At the r2SCAN+rVV10 level, KAsP2S6 in P2_1 shows a formation energy per atom of -0.5 eV atom⁻¹.

According to r2SCAN+U+rVV10, MnIn5Br8 in R3m has a valence-band hole effective mass within the ab plane of 4.9 m₀ and a mh* along c of 9.3 m₀.